- monoclinic Al1 Nb4 W1 in C2/m, No. 12: PBEsol density of states within about 0.4 eV of the Fermi level 0.954 states/eV per atom
- hR24-WB3: r2SCAN density of states within about 0.4 eV of the Fermi level 0.093 states/eV per atom
- cubic Al3 Fe2 Si1 in Fd-3m, No. 227, Ga replacing Si (Ga_Si), 1 in 4: r2SCAN density of states within about 0.4 eV of the Fermi level 0.544 states/eV per atom
- tetragonal Al5 V4 in I4/mmm, No. 139: PBEsol+SOC density of states within about 0.4 eV of the Fermi level 0.720 states/eV per atom
- trigonal Mo2 S5 Se3 Ta2 in P3m1, No. 156, Sc replacing Ta (Sc_Ta) (next to 3 S and 3 Se), 1 in 6: optB88-vdW density of states within about 0.4 eV of the Fermi level 0.328 states/eV per atom
- TiAl2 in Cmmm: optPBE-vdW density of states within about 0.4 eV of the Fermi level 0.490 states/eV per atom
- PtAg3 in Pm-3m, Fe substituting for Pt, 1 in 8: HSEsol (remark: doubtful: the run may have ended in a false, metastable or unconverged electronic or spin state) density of states within about 0.4 eV of the Fermi level 0.288 states/eV per atom, spin polarisation near the Fermi level -29.70 %
- rhombohedral C1 Ga1 Hf2 in R3m, No. 160, neutral antisite Hf on the Ga sublattice (Hf_Ga), 28-atom cell: MS1 density of states within about 0.4 eV of the Fermi level 0.455 states/eV per atom
- tetragonal Ge5 La8 Sb1 in I-4, No. 82: HISS+SOC density of states within about 0.4 eV of the Fermi level 0.507 states/eV per atom
- orthorhombic Ag4 Al5 Ca2 in Fmmm, No. 69: LDA density of states within about 0.4 eV of the Fermi level 0.320 states/eV per atom
- tetragonal Bi1 Pt2 Y2 in P4/mbm, No. 127: LDA (remark: doubtful) density of states within about 0.4 eV of the Fermi level 0.427 states/eV per atom
- IrAg2Zn8 in Immm: PBEsol density of states within about 0.4 eV of the Fermi level 0.264 states/eV per atom
- orthorhombic Fe3 O3 S2 Sr2 in Pbam, No. 55, Cl replacing S (Cl_S), 1 in 8: r²SCAN+rVV10 density of states within about 0.4 eV of the Fermi level 0.207 states/eV per atom, spin polarisation near the Fermi level -86.97 %, net spin moment of the cell 47 μB, largest spin moment on one atom 3.464 μB
- tetragonal Rh2 Ru1 Ta1 in P4/mmm, No. 123: PBEsol density of states within about 0.4 eV of the Fermi level 0.766 states/eV per atom
- hexagonal Ga1 N2 Zr3 in P63/mmc, No. 194, Al replacing Ga (Al_Ga), 1 in 6: vdW-DF3-opt2 density of states within about 0.4 eV of the Fermi level 0.448 states/eV per atom
- tetragonal Co2 Fe5 Ni1 Pd2 in P4/mmm, No. 123, Mn replacing Fe (Mn_Fe) (next to 4 Co, 4 Fe and 4 Pd), 20% Mn: WC density of states within about 0.4 eV of the Fermi level 0.896 states/eV per atom, spin polarisation near the Fermi level -45.26 %, net spin moment of the cell 19.49 μB, largest spin moment on one atom 3.307 μB
- hexagonal P3 Sc4 Te1 in P63/mmc, No. 194, neutral native Te interstitial (Te_i), 48-atom cell: AM05 density of states within about 0.4 eV of the Fermi level 0.305 states/eV per atom
- triclinic Bi5 Sn2 Sr4 in P-1, No. 2: PBEsol density of states within about 0.4 eV of the Fermi level 0.459 states/eV per atom
- orthorhombic Bi1 Ga3 Pt4 Sr2 in C222, No. 21, neutral vacancy on the Sr sublattice (V_Sr), 30-atom cell: PBEsol density of states within about 0.4 eV of the Fermi level 0.466 states/eV per atom
- tetragonal Cs1 In2 K1 Pb2 in P4mm, No. 99, neutral native Cs interstitial (Cs_i), 24-atom cell: r²SCAN-L (remark: doubtful) density of states within about 0.4 eV of the Fermi level 0.217 states/eV per atom
- Zr5Ti5Ge6 in Amm2, neutral Ge-on-Ti antisite (8-fold site), 32-atom cell: r²SCAN+SOC density of states within about 0.4 eV of the Fermi level 0.585 states/eV per atom
- trigonal Hf9 N24 Ta2 Zr13 in P31m, No. 157, close pair: r²SCAN+SOC density of states within about 0.4 eV of the Fermi level 0.259 states/eV per atom
- orthorhombic B2 Co1 Fe1 in Amm2, No. 38, under +2% of biaxial strain in the (100) plane (on the ordered crystal's own axes): LDA density of states within about 0.4 eV of the Fermi level 0.723 states/eV per atom, spin polarisation near the Fermi level -25.87 %, largest spin moment on one atom 1.164 μB
- TaRuB in Pmma, neutral Ru vacancy (3-fold site), 36-atom cell: r2SCAN density of states within about 0.4 eV of the Fermi level 0.431 states/eV per atom
- monoclinic C5 Hf2 Ta4 in C2/m, No. 12, B replacing C (B_C) (next to 6 Hf), 1 in 15: BEEF-vdW density of states within about 0.4 eV of the Fermi level 0.355 states/eV per atom
- hexagonal Co3 Cu2 Y1 in P6/mmm, No. 191, neutral vacancy on the Cu sublattice (V_Cu), 36-atom cell: r2SCAN density of states within about 0.4 eV of the Fermi level 0.658 states/eV per atom, spin polarisation near the Fermi level -42.14 %, net spin moment of the cell 26.22 μB, largest spin moment on one atom 1.744 μB
- tetragonal Co2 Si2 Zr1 in I4/mmm, No. 139, Mo replacing Co (Mo_Co), 1 in 10: PBEsol density of states within about 0.4 eV of the Fermi level 0.658 states/eV per atom
- cubic Au1 Cu1 Ga1 Sc1 in F-43m, No. 216, Pd replacing Cu (Pd_Cu), 1 in 8: vdW-DF2 density of states within about 0.4 eV of the Fermi level 0.460 states/eV per atom
- trigonal Cu1 Ga1 Mg3 Pd1 Y3 in P3, No. 143: r²SCAN+D3(BJ)-ATM+SOC density of states within about 0.4 eV of the Fermi level 0.686 states/eV per atom
- tetragonal Ca1 Mn1 P2 Rh1 in I-4m2, No. 119, neutral vacancy on the Rh sublattice (V_Rh), 25-atom cell: PBEsol density of states within about 0.4 eV of the Fermi level 0.619 states/eV per atom
- tetragonal Cu1 Ga4 Ir3 Sr2 in P-4m2, No. 115: LDA density of states within about 0.4 eV of the Fermi level 0.461 states/eV per atom
- monoclinic Al3 Nb1 Ru6 Ti2 in C2/m, No. 12, neutral vacancy on the Al sublattice (V_Al) (site 2 of 2), 24-atom cell: r2SCAN density of states within about 0.4 eV of the Fermi level 0.754 states/eV per atom